When the (010) surface of In2GaP2As (space group Cm) (10.2 Å film) is calculated with r2SCAN+D3(BJ)-ATM, the electron affinity χ is 4.03 eV. We ran r2SCAN meta-GGA on a (0 0 1) slab of LiO2 (lithium superoxide) (space group Pbca) (11.0 Å film) and found that its electron affinity χ is 4.68 eV. We ran GGA-PBEsol on the (100) surface of Mg2Cd3S5 (space group I-4m2) (4.1 Å film) and found that its electron affinity χ is 3.71 eV. When the (010) surface of RbNa5As2 (space group Immm) (13.4 Å film) is calculated with GGA-PBEsol, the electron affinity χ is 2.52 eV. When Cl-site Te (Te_{Cl}) in a sheet of ScOCl (scandium oxychloride) (1 in 8) is calculated with rSCAN (remark: doubtful), the electron affinity χ is 5.90 eV. When a sheet of Pb3CdSSe3 (space group Imm2) (2 layers) is calculated with rVV10 (remark: doubtful), the electron affinity χ is 4.02 eV. We ran DFT-LDA on a CsTl4I5(1 0 0) slab (space group Immm) (9.9 Å film) and found that its electron affinity χ is 2.58 eV. When an InAl2BAs4(11-20) slab (space group R3m) (7.9 Å film) is calculated with DFT-LDA, the electron affinity χ is 4.17 eV.